Formula  Space group  Case  Method  Remark  Result
vacancy of Se beside a vacancy of Se across the layer in free-standing monolayer 2H-WSe2  -  -  r²SCAN+rVV10  -  favored charge state with the Fermi energy at the gap centre 0.00 e
bare (100) face of W  -  one impact of a neutral 25 eV He atom, incident along the normal, on a line that passes 1.19 Å from W at the top and 1.11 Å from W 1.5 Å below the top, slab at 0 K  r²SCAN molecular dynamics  one trajectory, not a mean  kinetic energy of the atoms remaining in or on the target in the last MD frame (100 fs) 0.82 eV; net potential energy gained by the end of the 100 fs simulation 0.96 eV; time-integrated power lost through damping to the surrounding solid at the end of the 100 fs trajectory 0.04 eV
clean TiN(100) surface  -  bis(tert-butylimido)bis(dimethylamido)molybdenum adsorbed on a full inhibitor layer of butanal (bound by butanal → C4H7O* + ½ H2; 5.6 per nm²), in-plane cell area 1.78 nm², pressure of the gas 10 Pa  transition-state theory on rev-vdW-DF2//r²SCAN+rVV10  not checked against measurements; its electronic state is in doubt; with estimated vibrations  log10 θ_eq of the intact molecule at 250 °C, neglecting reactions -11.0
amorphous InGaZnO4  -  O atom (of a hydroxyl; neighbours Ga at 1.90 Å (which has 4 O), In at 2.32 Å (6 O); H at 0.982 Å; 0.98 Å from the defect) at interstitial H (charge -1; as a hydroxyl; nearest metals Ga at 2.4 Å, Zn at 2.6 Å, In at 2.8 Å, Ga at 3.1 Å and Zn at 3.3 Å)  DFT-r2SCAN  such values missed their lab check; a learned potential made the glass; metals trap two of the electrons, and in HSE06 such forms are almost never as stable as charge +1; includes a lasting rearrangement of the glass  ¹⁷O C_Q 7.29 MHz; quadrupolar asymmetry parameter η_Q 0.62
free-standing (011) slab of polar orthorhombic (Pca21) HfO2 with 8 cation layers  -  polar direction c, 37 Å² surface cell with 1 H⁺ attached to the negative face and 1 F⁻ to the positive face  LDA on r²SCAN+rVV10 geometries  not checked against measurements  surface energy per unit area (mean of both faces, relative to the crystal and free HF at 0 K) 1.20 J/m2; total energy referenced to the bulk monoclinic (P21/c) crystal and isolated HF molecules at T = 0 K 394.8 meV per cation; parent bulk phase energy with the monoclinic (P21/c) bulk set to zero 48.6 meV per cation
Ga vacancy containing 2 extra H near the interface of an amorphous Al2O3 film on amorphous InGa3Zn2O8  -  in the amorphous InGa3Zn2O8, 2.2 Å away from interface 1  HISS  one site in one model; includes a wider rearrangement of the stack; not checked against measurements  total energy gain from adding 2 free H atoms, charge state +2 throughout 9.69 eV; total energy gain from adding 2 free H atoms, charge state +1 throughout 9.18 eV; total energy gain from adding 2 free H atoms, charge state 0 throughout 7.96 eV; total energy gain from adding 2 free H atoms, charge state -1 throughout 8.97 eV; E_B (positive = exothermic binding) from 2 atomic H, midgap E_F in a-InGa3Zn2O8 8.88 eV
indium-doped wurtzite GaN (25% of cation sites)  -  zero pressure, one Ga36In12N48 SQS, single-domain state  DFT-HSE06  not checked against measurements  piezoelectric constant e33 0.90 C/m2; piezoelectric constant e31 -0.46 C/m2; piezoelectric constant e15 -0.32 C/m2; effective piezoelectric stress coefficient e31,f of a clamped film -0.72 C/m2
diamond cubic Si  Fd-3m, #227  Pt_i, neutral charge state  DFT-HSE06  from a small supercell, whose images affect the defect strongly  d_Pt–Si (6 nearest Si) 2.40 angstrom